{"compound": "Sr₃Sb₂P", "space_group": "P-62m", "method": "MACE-MPA-0 (machine-learned potential)", "energy of formation [eV/atom]": -1.0}
{"compound": "In₂Ge₂O₅", "space_group": "P-3m1", "method": "DFT (r2SCAN)", "remark": "doubtful: it includes the strain energy of another functional's geometry", "energy of formation [eV/atom]": -1.1}